Calculated properties

compound & system & method & remark & stable charge across the gap of amorphous InGaZn4O7 [e] \\
\hline
O-vacancy defect near the interface of an amorphous HfO₂ film on amorphous InGaZn₄O₇ & 5.5 Å into the amorphous HfO2 from interface 2, at a site bonded to 4 Hf & HSE06 hybrid DFT & one site in one model; shallow levels aren't counted; a nearby site is lower; a lower state of another sort isn't counted; a lower structure may be missing & 2 \\
an O vacancy near the interface of amorphous Al2O3 on amorphous InGaZn4O7 & 0.2 Å into the amorphous Al2O3 from interface 1 & HSE06 hybrid DFT & one site in one model; shallow levels aren't counted; a nearby site is lower; a lower state of another sort isn't counted; a lower structure may be missing & 2 \\